Computed values

crystal, space group, method, E_f [eV per atom]
Ca2V3O8, C2/m, DFT (r2SCAN), -2.93
La9In3C2, P-3m1, DFT (r2SCAN), -0.48